| compound | space group | system | method | remark | result |
|---|---|---|---|---|---|
| LaIr3Pt2 | P6/mmm, hexagonal | neutral antisite iridium on the platinum sublattice, supercell size: 36 atoms | PBEsol | - | density of states N(E) averaged over approximately EF ± 0.4 eV 0.854 states/eV per atom |
| ZrTa2NbN4 | P-6m2, hexagonal | neutral vacant nitrogen site (next to 3 Nb and 3 Ta), supercell size: 32 atoms | MS-B86bl | - | density of states N(E) averaged over approximately EF ± 0.4 eV 0.345 states/eV per atom |
| Co3CuS8 | R-3, rhombohedral | iridium substituting for cobalt, sublattice concentration 1/6 | r2SCAN | - | density of states N(E) averaged over approximately EF ± 0.4 eV 0.323 states/eV per atom; spin polarization P close to the Fermi level 63.98 %; net spin magnetisation per cell 3.999 Bohr magnetons; highest spin moment of any atom 1.027 Bohr magnetons |
| HfNb2Mo3 | P4/mmm, tetragonal | scandium substituting for niobium, sublattice concentration 1/8 | r2SCAN | - | density of states N(E) averaged over approximately EF ± 0.4 eV 1.097 states/eV per atom |
| TaWSi4 | C2/m, monoclinic | - | r2SCAN+SOC | - | density of states N(E) averaged over approximately EF ± 0.4 eV 0.231 states/eV per atom |
| Ba3LaAu4 | P4/mmm, tetragonal | neutral antisite gold on the lanthanum sublattice, supercell size: 32 atoms | HSE06 | - | density of states N(E) averaged over approximately EF ± 0.4 eV 0.652 states/eV per atom |
| Y4AlCl5 | P-1, triclinic | neutral interstitial aluminum, supercell size: 30 atoms | PBEsol | - | density of states N(E) averaged over approximately EF ± 0.4 eV 0.435 states/eV per atom |
| Hf6Zn5CoN2 | Cm, monoclinic | near pair | r2SCAN | doubtful: the average over energy may be far from the value at the Fermi level itself, and can even change the other way | density of states N(E) averaged over approximately EF ± 0.4 eV 0.546 states/eV per atom |
| ScZn2Ga2 | I4/mmm, tetragonal | thallium substituting for gallium, sublattice concentration 1/10 | HSE06 | - | density of states N(E) averaged over approximately EF ± 0.4 eV 0.208 states/eV per atom |
| La5Ru2 | P-1, triclinic | - | optB88-vdW | - | density of states N(E) averaged over approximately EF ± 0.4 eV 0.953 states/eV per atom |
| Ba4Sb3 | I-43d, cubic | strontium substituting for barium, sublattice concentration 1/16 | HSE06 | - | density of states N(E) averaged over approximately EF ± 0.4 eV 0.835 states/eV per atom |
| BaSrPt2Ga2 | P-3m1 | - | r2SCAN | - | density of states N(E) averaged over approximately EF ± 0.4 eV 0.630 states/eV per atom |